First-principles data

## trigonal Pb5MgSe3Te3 in P3m1, #156, (11-20)-plane biaxial strain: -4.5%
DFT-r2SCAN results
energy relative to the unstrained cell: 34.82 meV/atom
mean in-plane stress, positive in tension: -4.377 GPa

## orthorhombic InAlPAs in Pmm2, #25, +3% [001] uniaxial strain, lateral dimensions fixed
DFT-PBEsol results
energy relative to the unstrained cell: 6.467 meV/atom
uniaxial stress, positive in tension: 2.882 GPa

## orthorhombic TaW3Cu2 in Cmmm, #65, +1.5% [010] uniaxial strain
PET-MAD-S 1.6 (machine-learned potential) results
energy relative to the unstrained cell: 2.523 meV/atom
uniaxial stress, positive in tension: 3.694 GPa

## cubic MgCdGe in F-43m, #216, +1.5% [111] uniaxial strain
HISS results
remark: doubtful: the result may have an error that comes from the set-up or the analysis
energy relative to the unstrained cell: 2.222 meV/atom
uniaxial stress, positive in tension: 2.051 GPa

## rutile MgF2 in P42/mnm, #136, (110)-plane biaxial strain: +2%
DFT-PBEsol results
energy relative to the unstrained cell: 6.422 meV/atom
mean in-plane stress, positive in tension: 4.465 GPa

## trigonal In5Ga3Te4Se4 in P3m1, #156, (0001)-plane biaxial strain: -0.5%
rev-vdW-DF2 results
energy relative to the unstrained cell: 0.389 meV/atom
mean in-plane stress, positive in tension: -0.358 GPa

## triclinic NbS3, shear strain of +3% between the [100] and [010] directions
r²SCAN+D3(BJ) results
energy relative to the unstrained cell: 1.889 meV/atom
shear stress: 1.062 GPa

## tetragonal V5Cr3 in P4/mmm, #123, +1% [110] uniaxial strain
PET-OMat-S (machine-learned potential) results
energy relative to the unstrained cell: 0.181 meV/atom
uniaxial stress, positive in tension: 0.454 GPa

## hexagonal MnNi5 in P-62m, #189, (0001)-plane biaxial strain: -2.25%, cell clamped out of plane
MEAM (force field) results
energy relative to the unstrained cell: 17.41 meV/atom
mean in-plane stress, positive in tension: -11.81 GPa

## rhombohedral SrPd4O8 in R-3m, #166, (0001)-plane biaxial strain: -1.5%
BEEF-vdW results
energy relative to the unstrained cell: 4.091 meV/atom
mean in-plane stress, positive in tension: -2.841 GPa

## monoclinic TiPdAu6 in C2/m, #12, +2% [100] uniaxial strain, lateral dimensions fixed
SevenNet-0 (machine-learned potential) results
energy relative to the unstrained cell: 3.271 meV/atom
uniaxial stress, positive in tension: 2.904 GPa

## In5GaAl2Sb8 in Cm, +3% biaxial strain in the (001) plane, other dimensions held
PET-OMat-S (machine-learned potential) results
energy relative to the unstrained cell: 11.82 meV/atom
mean in-plane stress, positive in tension: 2.477 GPa

## monoclinic Ta9Ir in C2/m, #12, +2% [010] uniaxial strain, lateral dimensions fixed
SevenNet-l3i5 (machine-learned potential) results
energy relative to the unstrained cell: 5.479 meV/atom
uniaxial stress, positive in tension: 4.762 GPa

## orthorhombic Fe5Co2Ni in Cmm2, #35, -1% [100] uniaxial strain
PET-OMat-S (machine-learned potential) results
energy relative to the unstrained cell: 0.251 meV/atom
uniaxial stress, positive in tension: -0.723 GPa

## HfZr2PtAu2Al3 in Amm2, -4.5% biaxial strain in the (001) plane
SevenNet-0 (machine-learned potential) results
energy relative to the unstrained cell: 18.87 meV/atom
mean in-plane stress, positive in tension: -3.419 GPa

## Ga4AlBAs6 in P3m1, +2% biaxial strain in the (11-20) plane
DFT-PBEsol results
energy relative to the unstrained cell: 8.143 meV/atom
mean in-plane stress, positive in tension: 3.021 GPa

## cubic Rb2AgLaCl6 in Fm-3m, #225, (110)-plane biaxial strain: +1.5%
PET-MAD-S 1.6 (machine-learned potential) results
energy relative to the unstrained cell: 0.727 meV/atom
mean in-plane stress, positive in tension: 0.287 GPa

## Gd2B3C2 in Cmmm, +1.5% uniaxial strain along [001]
CHGNet 0.3.0 (machine-learned potential) results
energy relative to the unstrained cell: 1.262 meV/atom
uniaxial stress, positive in tension: 2.302 GPa

## TaMoN in P4/nmm, -1% uniaxial strain along [001]
PET-OMAD-S (machine-learned potential) results
energy relative to the unstrained cell: 1.839 meV/atom
uniaxial stress, positive in tension: -4.920 GPa

## tetragonal Ti4Mn3Rh in P4/mmm, #123, -1.5% [110] uniaxial strain
MACE-MPA-0 (machine-learned potential) results
energy relative to the unstrained cell: 1.626 meV/atom
uniaxial stress, positive in tension: -2.537 GPa

## orthorhombic BeZnSeTe in Pmm2, #25, (010)-plane biaxial strain: -3%
DFT-r2SCAN results
energy relative to the unstrained cell: 16.96 meV/atom
mean in-plane stress, positive in tension: -4.094 GPa

## CaBi2O6 in P-31m, +1% biaxial strain in the (10-10) plane
PET-MAD-S 1.6+D3(BJ) (machine-learned potential) results
energy relative to the unstrained cell: 1.250 meV/atom
mean in-plane stress, positive in tension: 1.347 GPa

## tetragonal CuAuInAlTe4 in I-4, #82, (110)-plane biaxial strain: -0.8%
optPBE-vdW results
energy relative to the unstrained cell: 1.008 meV/atom
mean in-plane stress, positive in tension: -0.618 GPa

## cubic PtFe15 in Pm-3m, #221, -0.5% [001] uniaxial strain
MACE-MPA-0 (machine-learned potential) results
energy relative to the unstrained cell: 0.135 meV/atom
uniaxial stress, positive in tension: -0.719 GPa

## monoclinic NiPd2Sn4 in Cm, #8, (010)-plane biaxial strain: -4.5%, cell clamped out of plane
MACE-MPA-0 (machine-learned potential) results
energy relative to the unstrained cell: 61.44 meV/atom
mean in-plane stress, positive in tension: -12.52 GPa

## C6H9N3S2 in P21, +1.2% biaxial strain in the (001) plane
r²SCAN+D3(BJ)-ATM results
energy relative to the unstrained cell: 0.184 meV/atom
mean in-plane stress, positive in tension: 0.207 GPa

## orthorhombic Pb3SnSe3Te in Amm2, #38, (001)-plane biaxial strain: -1%
WC results
energy relative to the unstrained cell: 1.930 meV/atom
mean in-plane stress, positive in tension: -1.050 GPa

## orthorhombic TaNbPd4 in Cmmm, #65, (001)-plane biaxial strain: +2%, cell clamped out of plane
MACE-MPA-0 (machine-learned potential) results
energy relative to the unstrained cell: 19.46 meV/atom
mean in-plane stress, positive in tension: 9.058 GPa

## L10 NiFe in P4/mmm, -1.5% uniaxial strain along [100]
MACE-MPA-0 (machine-learned potential) results
remark: not the ground state
energy relative to the unstrained cell: 2.157 meV/atom
uniaxial stress, positive in tension: -4.131 GPa

## cubic NaSrHfNbO6 in F-43m, #216, (001)-plane biaxial strain: +3%
DFT-PBEsol results
energy relative to the unstrained cell: 28.38 meV/atom
mean in-plane stress, positive in tension: 11.16 GPa

## nevskite (BiSe), -0.75% [1-100] uniaxial strain
rVV10 results
energy relative to the unstrained cell: 0.156 meV/atom
uniaxial stress, positive in tension: -0.318 GPa

## rhombohedral Pt3Cu4 in R3m, #160, (0001)-plane biaxial strain: -2%
MEAM (force field) results
energy relative to the unstrained cell: 10.91 meV/atom
mean in-plane stress, positive in tension: -6.753 GPa